Calculated properties

Calculations on Zn2InN in P1 with DFT (r2SCAN) yield a mass density of 6.99 g/cm3, an energy above the lowest-energy combination of other phases of 38 meV per atom, a cohesive energy of 2.54 eV atom⁻¹ and an electronic DOS g(EF) of 0.13 per eV per atom.
As measured, CsI (CsCl type, Pm-3m) has a density of 4.51 g/cm³. As measured, CsI (Pm-3m) has a cohesive energy of 2.68 eV per atom. With r2SCAN+rVV10, we obtain for rock-salt caesium iodide a mass density of 3.82 g/cm3 and a cohesive energy of 2.88 eV atom⁻¹.